When tetragonal AgAuCdSiS4 in I-4, No. 82 is calculated with GAM, the harmonic average of the effective mass of holes over crystal directions is 1.024 m_e.
When rhombohedral Bi6O8Se in R-3, No. 148 is calculated with WC (remark: doubtful), the harmonic average of the effective mass of holes over crystal directions is 1.757 m_e.
We ran r2SCAN+rVV10 on orthorhombic Sr3GeH2 in Cmcm, No. 63 and found that its harmonic average of the effective mass of holes over crystal directions is 0.805 m_e.
We ran r2SCAN+D3(BJ) on triclinic C16H8F6O6S2 in P-1, No. 2 (at 0.5 GPa) (remark: doubtful) and found that its harmonic average of the effective mass of holes over crystal directions is 2.533 m_e.
We ran mTASK on tetragonal SrCaZr2O6 in P4/mmm, No. 123 (remark: doubtful) and found that its harmonic average of the effective mass of holes over crystal directions is 1.331 m_e.
When cubic BaCaHf2O6 in Fm-3m, No. 225 is calculated with GGA-PBEsol (remark: doubtful), the harmonic average of the effective mass of holes over crystal directions is 1.220 m_e.
We ran EV93 on monoclinic C6H6S4 in P2_1, No. 4 (remark: doubtful) and found that its harmonic average of the effective mass of holes over crystal directions is 4.138 m_e.
We ran r²SCAN on monoclinic NaAgMnTe2 in Cm, No. 8 (at 0.5 GPa) and found that its harmonic average of the effective mass of holes over crystal directions is 0.363 m_e and its maximum atom-resolved spin moment is 4.344 μB.